Simulation summary

Q: What does r²SCAN give for triclinic Ni<sub>3</sub>Pt<sub>2</sub> in #2?
A: The G is 86 GPa and the E-modulus is 229 GPa.

Q: What does r²SCAN+rVV10 give for monoclinic GaSc<sub>4</sub>Te<sub>3</sub> in #13?
A: The bulk modulus B<sub>0</sub> is 67 GPa.